DFT results

r2SCAN meta-GGA run on tetragonal MnNi3Al4 [#123] finished: per-atom electron population of the occupied Mn(3d) states = 5.8, occupied Mn 3d band centre relative to E_F = -2.37 eV, per-atom electron population of the occupied Ni(3d) states = 9.0, occupied Ni 3d band centre relative to E_F = -2.44 eV, per-atom electron population of the occupied Al(3p) states = 2.4, occupied Al 3p band centre relative to E_F = -4.39 eV
r²SCAN+U run on rhombohedral Ag2UBr6 [#148] finished: convex hull distance ΔE_hull = 2 meV per atom, ρ_calc = 5.43 g cm⁻³